DFT results

Calculations on monoclinic SbP2O6F in C2/c, no. 15 with r2SCAN+SOC yield a spin splitting of the valence band of 0.00 meV, a spin-splitting parameter α of the valence band of 0.00 eV Å, a CB spin splitting of 0.00 meV and a spin-splitting coefficient α for conduction electrons of 0.00 eV Å.
With r2SCAN meta-GGA, we obtain for orthorhombic ScCoRu intermetallic in Imma, no. 74 a rigidity modulus of 53.3 GPa, a Young's modulus of 144 GPa, a lateral contraction ratio ν of 0.35, a density of 7.54 g/cm³, a B of 157 GPa and a universal elastic anisotropy index of 0.87.
Calculations on trigonal TlGaSiO4 in P31c, no. 159 with r2SCAN+SOC yield a spin splitting of the valence band of 0.00 meV, a CB spin splitting of 0.00 meV and a spin-splitting coefficient α for conduction electrons of 0.08 eV Å.
Calculations on LaMg2Al9 in R-3m with r2SCAN meta-GGA yield a La 5d PDOS per atom integrated over occupied states of 2.5, a mean energy of the filled lanthanum 5d states measured from the Fermi level of -2.23 eV, a La 4f PDOS per atom integrated over occupied states of 0.2, a mean energy of the filled lanthanum 4f states measured from the Fermi level of -1.39 eV, an Al 3p PDOS per atom integrated over occupied states of 2.3 and a mean energy of the filled aluminum 3p states measured from the Fermi level of -3.74 eV.
Calculations on orthorhombic gadolinium indate (GdInO3) in Pnma, no. 62 with HSE06 hybrid DFT yield a calculated lowest direct bandgap of 4.23 eV.
With r2SCAN+rVV10, we obtain for tetragonal Gd2O2IBr in P4mm, no. 99 a mean atomic volume of 22.3 Å^3/atom.
Calculations on Hf2ZnC in R-3m with r2SCAN meta-GGA yield an average QTAIM atomic volume of Hf of 13.9 Å^3, an average QTAIM atomic volume of Zn of 22.4 Å^3 and an average QTAIM atomic volume of C of 13.7 Å^3.
With r2SCAN+rVV10 shifted to the HSE06 gap, we obtain for rhombohedral cesium praseodymium actinium sulfide (Cs4PrAc3S8) in R-3m, no. 166 a long-wavelength refractive index of 2.10, an ε_inf of 4.39, a 589 nm refractive index of 2.19, a Δn(λ → ∞) of 0.068, a birefringence at a wavelength of 589 nm of 0.085 and an Abbe coefficient of 16.
Calculations on triclinic C13H16N2O6 in P-1, no. 2 with r2SCAN+rVV10 yield an average QTAIM atomic volume of C of 7.6 Å^3, an average QTAIM atomic volume of H of 6.3 Å^3, an average QTAIM atomic volume of O of 15.0 Å^3 and an average QTAIM atomic volume of N of 14.6 Å^3.
Calculations on monoclinic neodymium yttrium sulfide (NdY3S6) in P2_1/m, no. 11 with r2SCAN meta-GGA yield a VB1–VB2 splitting of 0.35 eV.
With HSE06 hybrid DFT, we obtain for monoclinic magnesium palladium titanium sulfide (MgPdTi6S12) in C2/m, no. 12 a calculated electronic band gap of 0.00 eV.
Calculations on orthorhombic YScPd intermetallic in Pnma, no. 62 with r2SCAN meta-GGA yield an ωp of 2.18 eV, a root-mean-square Fermi velocity of 2.00 ×10⁵ m/s, a product of electrical resistivity ρ and carrier mean free path λ of 22.4 ×10⁻¹⁶ Ω m², a plasma frequency along the direction where it is lowest of 1.72 eV, an ωp,max of 2.69 eV and a product of bulk resistivity and mean free path (ρ0λ) along the optimal axis of 15.7 ×10⁻¹⁶ Ω m².
With r2SCAN meta-GGA, we obtain for tetragonal Ti3Rh2Ir intermetallic in P4/mmm, no. 123 a real part of the dielectric function at 633 nm of 4.6 and an optical dielectric constant (imaginary part, 633 nm) of 24.
With r2SCAN+rVV10 shifted to the HSE06 gap, we obtain for monoclinic C3H10Br3HgN in P2_1/c, no. 14 a 589 nm refractive index for polarization 42° off the c-axis of 1.75, an index of refraction at 40° to the a-axis for a wavelength of 589 nm of 1.88 and an index of refraction for b-polarized light (589 nm) of 1.90.
Calculations on tetragonal Ti2NiAu intermetallic in P4mm, no. 99 with r2SCAN meta-GGA yield a Ti–Ni nearest-neighbor distance of 2.53 angstrom and a Ti–Au nearest-neighbor distance of 2.71 angstrom.
With r2SCAN meta-GGA, we obtain for cubic VWMn4 intermetallic in F-43m, no. 216 an unscreened free-electron (Drude) plasma energy of 2.79 eV, a ħω of the lowest plasmon of 21.66 eV, a fraction of incident sunlight absorbed by an opaque specimen of 38 %, a visible light transmittance of a 10 nm film of 12 % and an average interband ε₂ between 800 and 2500 nm of 50.